Simulation summary

zinc-blende GaP, pair made of a Cd substitutional on Ga and a Mg substitutional on Ga (Cd_{Ga}–Mg_{Ga}), charge -1, spin 1/2, about Cs symmetry, nucleus: P with 3 Ga at 2.33 to 2.35 Å and 1 Cd at 2.52 Å, 3.92 Å from the atom with the most spin by r2SCAN on HSE06 geometries (remark: the isotropic part lacks core polarization) -> isotropic ³¹P hyperfine coupling constant 83.5 MHz, ³¹P anisotropic hyperfine coupling constant b (A∥ = a + 2b) 49.3 MHz
zinc-blende InP, pair made of a Mg substitutional on In and a Si substitutional on In (Mg_{In}–Si_{In}), charge 0, Cs symmetry, local vibrational mode: the 2nd highest of 12 found about its light atoms by r²SCAN (remark: further local modes may be missing) -> Δω_harm (²⁸Si→³⁰Si at defect Si) -7.9 cm^-1